Q: What does HSE06 on r²SCAN+rVV10 geometries give for antipolar orthorhombic (Pbca) HfO2 doped with 3.12 cat.% Be, charge-compensated by oxygen vacancies on 1.56% of the O sites (clamped to the polar phase's (001) plane at -2% biaxial strain, in its own lowest orientation, one quasi-random Hf31BeO63 cell) (remark: not checked against measurements)?
A: The E_HOMO − E_HOMO(polar Pca2_1 film), anion-aligned is -0.10 eV and the conduction-band offset relative to the polar Pca21 film (anion-aligned) is -0.19 eV.

Task: estimate the HSE06 on r²SCAN+rVV10 geometries result for polar orthorhombic (Pca21) HfO2 with Y on 6.25% of the cation sites and Nb on 6.25% of the cation sites (clamped to the polar phase's (001) plane at -2% biaxial strain, in its own lowest orientation, one quasi-random Hf28Y2Nb2O64 cell) (remark: not checked against measurements).
Answer: E_HOMO − E_HOMO(polar Pca2_1 film), anion-aligned -0.05 eV and conduction-band offset relative to the polar Pca21 film (anion-aligned) -0.08 eV

Task: estimate the HSE06 on r²SCAN+rVV10 geometries result for gadolinium-doped HfO2, monoclinic P21/c polymorph, 6.25% cation-site substitution, 1.56% of O sites vacant as compensation (clamped to the polar phase's (001) plane at +2% biaxial strain, in its own lowest orientation, one quasi-random Hf30Gd2O63 cell) (remark: not checked against measurements; 4f levels left out).
Answer: E_HOMO − E_HOMO(polar Pca2_1 film), anion-aligned 0.12 eV and conduction-band offset relative to the polar Pca21 film (anion-aligned) 0.62 eV

Q: What does HSE06 on r²SCAN+rVV10 geometries give for aluminum-doped ZrO2, monoclinic P21/c polymorph, 12.5% cation-site substitution, 3.12% of O sites vacant as compensation (clamped to the polar phase's (111) plane at +2% biaxial strain, in its own lowest orientation, one quasi-random Zr28Al4O62 cell) (remark: not checked against measurements; the polar phase is strongly distorted)?
A: The E_HOMO − E_HOMO(polar Pca2_1 film), anion-aligned is 0.01 eV and the conduction-band offset relative to the polar Pca21 film (anion-aligned) is -0.35 eV.